Relaxed structures from a DFT study of N on O's site next to Y on Zr's site in ZrO2 (P21/c); on the O site with 3 Zr at a mean 2.09 Å

They can include metastable forms, forms that only their symmetry keeps from distorting, and reference structures, such as a clean host or a free molecule. Many lattices were held, and may come from another functional. Learned potentials proposed many of the starting structures, and made any amorphous part.

A supercell with the defect (1 N, 95 O, 1 Y and 47 Zr atoms, charge +3, net moment 1 μB), relaxed in HSE06:
144
Lattice="-4.2917 -10.4497 -5.2508 4.2917 -10.4497 5.2508 -11.1685 5.2249 5.2802" pbc="T T T"
Zr -3.354 -10.211 -3.729
O -4.961 -9.116 -2.758
O -4.61 -11.824 -2.505
O -4.471 -6.565 -2.496
O -7.772 -9.549 -1.957
O -2.641 -9.565 -1.859
O -2.526 -4.306 -1.875
O -2.574 -14.789 -1.832
Zr -6.023 -10.597 -1.458
Zr -6.071 -5.469 -1.507
Zr -3.788 -13.309 -1.056
Zr -8.97 -8.054 -1.062
Zr -3.794 -8.045 -1.081
O -7.239 -12.124 -0.896
O -2.135 -12.149 -0.763
O -12.456 -6.907 -0.756
O -2.098 -6.95 -0.79
O -2.121 -17.401 -0.692
O -7.282 -6.928 -0.738
O -0.117 -19.553 -0.121
O -5.381 -14.411 -0.111
O -0.203 -14.387 -0.133
O -10.544 -9.184 -0.09
O -5.385 -9.185 -0.115
O -0.237 -9.193 -0.113
O -10.537 -3.966 -0.111
O -5.42 -4.019 -0.05
O -0.239 -3.971 -0.095
O -0.021 -1.325 0.012
O -4.931 -11.708 0.133
O -10.095 -6.521 0.14
O -4.918 -6.522 0.137
O -3.034 -14.006 0.786
O -8.171 -8.79 0.75
O -3.046 -8.741 0.787
O -13.3 -3.536 0.821
O -8.217 -3.544 0.777
O -2.969 -3.386 0.835
Zr -1.202 -17.995 1.126
Zr -6.476 -12.836 1.106
Zr -1.346 -12.84 1.108
Zr -11.655 -7.635 1.13
Zr -6.502 -7.603 1.129
Zr -1.349 -7.614 1.091
Zr -11.601 -2.392 1.134
Zr -6.555 -2.436 1.112
Zr -1.188 -2.639 1.203
O -2.464 -0.76 1.395
Zr -4.242 -15.477 1.546
Zr 0.964 -15.413 1.544
Zr -9.394 -10.235 1.547
Zr -4.248 -10.229 1.55
Zr 0.881 -10.248 1.537
Zr 0.985 -5.074 1.527
Zr -9.412 -5.021 1.547
Zr -4.249 -4.996 1.545
Zr -4.555 0.199 1.616
O -7.69 -11.363 1.843
O -2.519 -6.089 1.828
O -2.586 -16.727 1.883
O -2.595 -11.374 1.863
O -12.91 -6.178 1.875
O -7.734 -6.185 1.909
O -7.686 -0.897 1.873
O -0.701 -14.381 2.463
O -5.803 -14.328 2.504
O -10.973 -9.129 2.526
O -5.808 -9.084 2.525
O -0.657 -9.096 2.51
O -10.971 -3.908 2.537
O -5.798 -3.854 2.541
O -0.578 -3.961 2.562
O -5.909 1.368 2.55
O -0.284 -11.711 2.709
O -0.202 -6.578 2.747
O -5.369 -17.023 2.763
O -10.497 -11.802 2.783
O -5.364 -11.782 2.756
O -10.546 -6.575 2.765
O -5.353 -6.527 2.759
O -10.489 -1.358 2.763
O -5.371 -1.309 2.782
O 1.741 -9.405 3.3
O -3.47 -14.795 3.405
O -8.61 -14.747 3.404
O -8.601 -9.5 3.399
O -3.479 -9.522 3.429
O -8.601 -4.28 3.377
O -3.459 -4.309 3.412
O -8.657 0.903 3.45
Zr -1.82 -10.664 3.729
Zr -6.908 -10.647 3.738
Zr -12.07 -0.244 3.727
Zr -6.92 -15.892 3.751
Zr -12.049 -10.67 3.78
Zr -12.085 -5.459 3.759
Zr -1.787 -5.453 3.752
Zr -6.937 -5.432 3.756
Zr -6.997 -0.23 3.801
Zr -4.686 -13.292 4.14
Y 0.37 -13.277 4.116
Zr 0.462 -8.005 4.071
Zr -9.739 -13.243 4.171
Zr -9.826 -8.052 4.178
Zr -4.702 -8.043 4.171
Zr -9.842 -2.873 4.177
Zr -4.667 -2.828 4.168
Zr -9.835 2.409 4.153
O -2.977 -12.191 4.46
O -8.092 -12.125 4.508
O -2.979 -6.923 4.477
O -8.167 -1.699 4.532
O -8.189 -6.817 4.611
O -6.25 -9.164 5.157
O -1.016 -9.122 5.189
O -6.224 -3.957 5.156
O -10.91 -11.686 5.421
O -5.759 -11.715 5.385
O -0.733 -11.669 5.42
O -10.953 -6.502 5.398
O -5.794 -6.499 5.392
O -0.615 -6.512 5.375
O -10.927 -1.294 5.411
O -5.807 -1.283 5.396
N 2.021 -10.403 5.594
O 1.485 -9.193 5.901
O -9.019 -8.761 6.025
O -3.901 -8.739 6.049
O -8.997 -3.644 6.001
O -3.884 -3.492 6.019
O -9.088 1.705 6.056
Zr -7.364 -7.603 6.409
Zr -2.23 -7.58 6.356
Zr -7.349 -2.419 6.359
Zr -5.107 -10.227 6.787
Zr -5.072 -5.003 6.766
O -8.539 -11.384 7.119
O -3.39 -6.101 7.094
O -8.556 -0.979 7.167
O -8.702 -6.351 7.468
O -6.66 -9.087 7.789
O -6.662 -3.893 7.775
O -6.196 -6.51 7.997
Zr -7.691 -5.262 8.943
